r²SCAN gives Sb on the Si site in orthorhombic SnSiGe2 [Amm2] (1 out of 8) a computed E_LUMO − E_HOMO of 0.000 eV.
evGW0@r2SCAN predicts that P on the O site (site 2 of 3) in monoclinic Li2CsH3O3 [P2_1/m] (8.33% P doping) has a computed E_LUMO − E_HOMO of 3.623 eV.
GGA-PBEsol predicts that a neutral missing S atom in a sheet of NiTeS (36 atoms per supercell) has a computed E_LUMO − E_HOMO of 0.000 eV.
DD-r2SCANH gives Ta substituting for W (site 2 of 3) in W3Se2Te4 [P3m1] (1 in 12) a computed E_LUMO − E_HOMO of 0.000 eV.
HLE16 gives monoclinic Al2In3Sb5 [Cm] a computed E_LUMO − E_HOMO of 0.200 eV.
HSEsol gives Mn on the Ag site in tetragonal AgLaO [P4/nmm] (1 out of 8) (remark: doubtful: the moment doesn't fit the electron count, so bands are partly filled on this k-mesh) a computed E_LUMO − E_HOMO of 0.000 eV, a M_tot per cell of 5 μ_B and a maximum spin magnetic moment on a single atom of 4.515 μ_B.
r2SCAN+rVV10 predicts that a neutral Sn-on-S antisite (site 3 of 3) in Pb4SnS3Se2 [Imm2] (30-atom cell) has a computed E_LUMO − E_HOMO of 0.000 eV.
r²SCAN predicts that cubic Zn2Ta3N [P4_132] has a computed E_LUMO − E_HOMO of 0.000 eV.
HSE gives Ge on the As site in tetragonal Ca2Ba2As2O [I4/mmm] (1 out of 10) a computed E_LUMO − E_HOMO of 0.514 eV, a M_tot per cell of 1 μ_B and a maximum spin magnetic moment on a single atom of 0.437 μ_B.
GGA-PBEsol gives P on the N site in cubic InN [F-43m] (1 out of 16) a computed E_LUMO − E_HOMO of 0.000 eV.
HSE predicts that stannite-type SnZnCu2Se4 has a computed E_LUMO − E_HOMO of 0.714 eV.
MS0 predicts that O on the Se site (site 5 of 5) in monoclinic Hf4S2Se5Te [Pm] (1 out of 10) has a computed E_LUMO − E_HOMO of 0.141 eV.